Calculated properties

A surface Hf atom (bonded to 4 O and 2 F, and to F of the adsorbate; 3.2 Å below the adsorbate-free surface's top heavy atom) beside intact adsorbed SiF4 on amorphous HfO$_2$ with 6.7 F atoms/nm² (adsorbed at an areal density of 0.84/nm²) was studied in r2SCAN on r2SCAN+rVV10 geometries (remark: one small patch, and a learned potential made the glass; the surface is metastable, as it has a lower form; a bond of the surface opens), where its Bader atomic charge q(Hf) in the electronic ground state equals 2.71 e and its Bader charge of Hf with the core hole (hole charge included) equals 2.88 e.